Calculated properties

2H-stannic sulfide, aluminum on the tin site, in the growth limit that most favours this defect by r²SCAN+rVV10 with HSE06 band edges -> formation energy at the VBM for charge state +1 0.79 eV, formation energy at the VBM for charge state 0 1.23 eV, formation energy at the VBM for charge state -1 1.93 eV
Y₃O₄Br (Cmcm), hydrogen at an interstitial site, in the growth limit that most favours this defect by r²SCAN with HSE06 band edges (remark: further charges may be stable) -> formation energy at the VBM for charge state +1 -2.32 eV, formation energy at the VBM for charge state -1 5.60 eV